Computed values

Calculations on LaY3O6 [Ia-3] with r2SCAN+rVV10 yield a K_0 of 146 GPa.
Calculations on K2Cr2O7 [C2/c] with DFT-r2SCAN yield a K_0 of 24 GPa.
Calculations on Ni7InSi16 [Fm-3m] with DFT-r2SCAN yield a mean atomic volume of 14.1 Å3/atom.
Calculations on NiInO3 [Pnma] with DFT-r2SCAN yield a largest site-resolved magnetic moment of 0.95 μB, a saturation magnetic polarisation J_s of 0.23 T, a modulus of the electron spin polarization P(E_F) of 100 % and a lowest energy among non-FM spin configurations, referenced to FM of 35 meV per magnetic atom.
With DFT-r2SCAN, we obtain for Sr5Cu2N4 [P4/ncc] a K_0 of 57 GPa.
With the study of adsorption in HSE06+D4 (starting from r2SCAN's structures), we obtain for the (10-10) face of SrBe3O4 [P-62c] an adsorption energy ΔE_F calculated with HSE06+D4 of 1.365 eV.
With DFT-HSE06, we obtain for Mn3FeS6 [R-3] a calculated E_g of 0.00 eV.
Calculations on AgSbSe [Pnma] (temperature: 300) with DFT-r2SCAN yield a phonon thermal conductivity along the c axis at 300 K from r2SCAN Boltzmann transport calculations of 0.76 W/m-K.
With RPA on RPBE's orbitals, for r2SCAN's lowest face, we obtain for NiRuGa2 [P4/mmm] a RPA surface energy of 1.69 J/m2.
Calculations on In2Te2Se [Cc] with DD-RSH-CAM with spin-orbit coupling yield a calculated E_g of 1.76 eV.
Calculations on a Mg interstitial (Mg_i) in PtSi64 [R-3m] with the study of a defect (r2SCAN, against HSE06's band edges) yield a ΔH_f of the defect at E_F = E_VBM + E_g/2 in its most favorable growth limit of 2.67 eV and an interstitial E_f at E_F = E_g/2 (elemental chemical potential) of 1.56 eV.
With r2SCAN+rVV10, we obtain for Cs2KSb2Br9 [P-3m1] a modulus of rigidity of 8 GPa and an E-modulus of 20 GPa.
With r2SCAN+rVV10, we obtain for HfTeSe [P3m1] a K_0 of 31 GPa.
With r2SCAN+rVV10, we obtain for the (001) face of NaSbBr4 [P2/c] a surface energy per unit area of 0.17 J/m2.
Calculations on the (102) face of SrSb2 [P21/m] with r2SCAN+rVV10 yield a surface energy per unit area of 0.61 J/m2.
With r2SCANh, we obtain for Ag11CuAl12Se12S12 [P1] a net spin moment of 0.00 μB per atom.
With DFT-r2SCAN, we obtain for cubic Laves phase HfNi2 an elongation of the equilibrium crystal shape of 1, a Wulff shape flatness of 1, a Wulff area ratio A_{hkl}/A_total for the dominant form of 35 %, an average surface energy of the equilibrium crystal shape of 2.328 J/m2, an energy of formation for a particle 5 nanometres in size of -0.221 eV/atom and a sphericity Ψ of the equilibrium particle shape of 0.99.
With revTPSS, we obtain for AlZr4N3 [P63/mmc] a net spin moment of 0.00 μB per atom.
With DFT-r2SCAN, we obtain for Cu3Au4Ga [Pmma] a ΔH_f of -0.07 eV/atom.
With DFT-r2SCAN, we obtain for the (122) face of Pd3Au13 [Amm2] a surface energy per unit area of 1.11 J/m2.
With DFT-HSE06, we obtain for UH3CPO5 [P-1] a calculated E_g of 4.65 eV.
Calculations on DyPt4In4 [P63/mmc] with DFT-r2SCAN yield a mean atomic volume of 20.1 Å3/atom.
With rev-vdW-DF2, we obtain for InSbSe [Pm] a ΔH_f of -0.29 eV/atom.
Calculations on a Pd interstitial (Pd_i) in Mg2SnGeN4 [Pmn21] with the study of a defect (r2SCAN, against HSE06's band edges) yield a ΔH_f of the defect at E_F = E_VBM + E_g/2 in its most favorable growth limit of 5.24 eV and an interstitial E_f at E_F = E_g/2 (elemental chemical potential) of 4.23 eV.